Simulation summary

Calculations on Al substituting for Sn (site 3 of 6) in Sn6Ge3Si5 (Cm) (1 in 18) with r²SCAN yield a substitution energy of -0.09 eV.